DFT results

Within r2SCAN+rVV10 with HSE06 band edges, Cmcm InPO4(011) deposited on Fm-3m LiBr(100) is found to have a valence-band offset (InPO4 minus LiBr) of -1.45 eV and a conduction-band offset (InPO4 minus LiBr) of -3.06 eV.

Within dielectric-dependent PBE0, a-Pr0.7Zr0.3ON0.43/GaN (remark: a learned potential made the glass; 4f levels left out) is found to have a calculated Eg of the dielectric of 3.494 eV.